Calculations on Cr2VWO8 [Immm] with r2SCAN+U yield a largest local moment of 2.40 μB, a magnetisation μ0M of 0.66 T and an energy of the lowest non-ferromagnetic order relative to the ferromagnetic state of 3.3 meV per magnetic atom.